{"formula": "3-atom In cluster on Ru(0001), with a full layer of H in fcc hollows", "case": "putative global minimum, unreacted with the surface", "xc": "RPBE", "remark": "the same calculation in r2SCAN+rVV10 missed its lab check", "cluster binding energy per atom vs. separated adatoms on the surface (positive = bound) [eV]": -0.04, "E_(N−1) + E_1 − E_N (adsorbed clusters and isolated adatom) [eV]": -0.04, "cohesive energy per atom of the adsorbed cluster, including its bonding to the surface, vs. free atoms (positive = bound) [eV]": 1.86}
{"formula": "the reaction SiCl* → Cl* + Si* on Ni/Si-terminated NiSi(111)", "xc": "r2SCAN+rVV10//rev-vdW-DF2", "remark": "not checked against measurements", "energy change of the surface reaction, each species adsorbed on its own [eV]": -0.43}
{"formula": "the reaction SiH2Cl2* → SiHCl2* + H* on Mo(111)", "xc": "harmonic transition-state theory on optB88-vdW//rev-vdW-DF2", "remark": "the same calculation in rev-vdW-DF2 missed its lab check on barriers; it probably has a faster way to split", "base-10 logarithm of the forward reaction rate constant in s⁻¹ at 200 °C": 12.7, "base-10 logarithm of the forward reaction rate constant in s⁻¹ at 300 °C": 12.8, "base-10 logarithm of the forward reaction rate constant in s⁻¹ at 400 °C": 12.8, "300 °C reverse rate constant per site at unit coverages, log10(k/s⁻¹)": 5.1, "log10 of the fraction of gas-phase collisions with the surface that lead to reaction at 300 °C": 0.0}
{"formula": "charge-compensated Cr-doped tetragonal ZrO2 (P42/nmc) with Cr on 6.25% of cation sites and vacancies on 1.56% of O sites", "case": "fully relaxed, single Zr30Cr2O63 SQS", "xc": "HSE06 on r2SCAN+rVV10 geometries", "remark": "the same calculation in r2SCAN+rVV10 missed its lab check", "total energy relative to the ferroelectric orthorhombic phase (Pca21) [meV per formula unit]": 25.8}